According to r2SCAN, of the electrons alone, BeGeF4 (P21/m) has a n of 1.555 and a n_max − n_min of 0.062.
According to r²SCAN, Sc4GaAs (I422) has a V/N of 21.0 Å³ per atom.
According to r²SCAN, KMn2AsS (I4mm) has a magnetic moment of 0.00 μB/atom.
Experiment gives K2Mn3S4 (orthorhombic) a density of 2.85 g/cm³ (single crystal, pycnometry). According to GGA-PBE, K2Mn3S4 (C222) has a ρ of 3.02 g/cc, an energy relative to competing phases of 4 meV atom⁻¹ and an E_coh per atom of 3.79 eV per atom.